First-principles data

- amorphous gallium-zinc oxide (1:5 Ga:Zn), O atom (bonded to 1 Ga and 3 Zn; 3.42 Å from the defect) at an O vacancy holding one H (charge +1; as H on metal; the missing O was bonded to 2 Ga and 1 Zn; nearest metals Ga at 1.7 Å, Zn at 1.8 Å, Ga at 3.0 Å, Zn at 3.5 Å and Zn at 3.5 Å): LAK on r2SCAN geometries (remark: such values missed their lab check; a learned potential made the glass; includes a lasting rearrangement of the glass) C_Q(¹⁷O) 2.58 MHz
- hydrogen interstitial defect in a-In-Ga-O, In/Ga = 1/1: HISS + transition-state theory with r2SCAN prefactors (remark: a learned potential made the glass; the activation energy is too high, to judge by measurements) standard deviation over samples of Ea for defect diffusion, charge state +1, T from 100 to 400 °C 0.17 eV
- cubic Y2O3 (Ia-3), Ru on Y's site, on the 8a site with 6 O neighbours at a mean 2.28 Å: DD-RSH-CAM nearest-neighbour Ru–O distance, charge state -5 2.06 Å, off-center distance of the Ru dopant, charge state -5 1.32 Å
- monoclinic hafnia (P2_1/c), Ta interstitial (Ta(i)), charge -2, spin 1/2, about C1 symmetry, nucleus: Hf with 7 O at 2.09 to 2.26 Å, 2.86 Å from the atom with the most spin: r2SCAN on HSE06 geometries (remark: this charge is never the stable one) net spin within the atom's Voronoi cell 0.069 electrons